Calculated properties

orthorhombic tungsten molybdenum sulfide (WMoS4) [No. 35] by r2SCAN+rVV10 with HSE06 band edges (remark: only lower bounds) → p-type doping limit above the VBM -1.87 eV, n-type Fermi-level limit below the conduction band edge -0.83 eV
monoclinic strontium tungsten oxide (Sr3WO6) [No. 14], (001) face, terminated by O over 2 Sr, from the bulk band edges by hybrid DFT (HSE06) → EA 0.9 eV
Ca2LaAg2Al7 [R-3m], (0001) surface, ending in half a plane of Al over Ca by DFT (r2SCAN) → isotropic surface stress f (tensile positive) 1.4 N/m
orthorhombic scandium iron silicide (ScFe2Si2) [No. 57], (011) face, terminated by Sc over Si by DFT (r2SCAN) → work function φ 4.2 eV